Computed values

We ran PBEsol on HSE06 geometries on Ag(Hf) in monoclinic HfO2 in P2_1/c (charge -2, spin 1/2, about C1 symmetry, nucleus: Ag with 4 O at 2.06 to 2.23 Å, part of the defect and with the most spin) and found that its net spin on the atom (in its Voronoi cell) is 0.452 electrons.
We ran DD-PBE0 on HSE06 geometries on Ti(Si)–N(C) in 4H-SiC (4H polytype, charge 0, spin 1/2, on the hexagonal site of C and the quasi-cubic site of Si, about Cs symmetry, nucleus: Si with 4 C at 1.85 to 1.91 Å, 3.22 Å from the atom with the most spin) and found that its net spin on the atom (in its Voronoi cell) is 0.013 electrons.